Computed values

[r2SCAN+U+rVV10] Mn2K3I8 [R-3m, #166]: mean Bader charge (K) = 0.87 e, mean Bader charge (Mn) = 1.16 e, mean Bader charge (I) = -0.62 e
[r2SCAN] AlAuDy [Pnma, #62]: mean Bader charge (Dy) = 1.61 e, mean Bader charge (Au) = -2.83 e, mean Bader charge (Al) = 1.22 e